Calculated properties

According to DFT (PBEsol), ScInGaN3 (space group P3m1) (-0.8% biaxial strain in the (10-10) plane) has a c lattice constant of 7.575 Å, a theoretical density of 6.863 g/cm3, an average distance from each atom to its closest neighbor of 2.188 Å, a shortest In–X distance (X in the first shell) of 2.275 Å, a longest In–neighbour distance in the first coordination sphere of 2.304 Å and an ε$_{zz}$ (z normal to the (10$\bar{1}$0) plane) of 0.628 %. At the PBE+D3(BJ) level, Ti$_3$MoS$_8$ (space group No. 187) (uniaxial strain ∥ [11$\bar{2}$0]: +1.6%) shows a c lattice constant of 23.44 Å, a theoretical density of 3.783 g/cm3, an average distance from each atom to its closest neighbor of 2.413 Å, a shortest S–X distance (X in the first shell) of 2.409 Å, a longest S–neighbour distance in the first coordination sphere of 2.432 Å and a strain averaged over the two transverse directions of -0.375 %.